rutile HfO2 [P42/mnm], started as Imma by r2SCAN meta-GGA -> energy relative to the Pa-3 structure -114.8 meV/atom